Task: estimate the PBE result for LuIr3 in R-3m.
Answer: energy of formation -0.55 eV/atom

Q: What does r2SCAN+rVV10 give for BaReO3Cl3 in Cm?
A: The energy of formation is -2.02 eV/atom.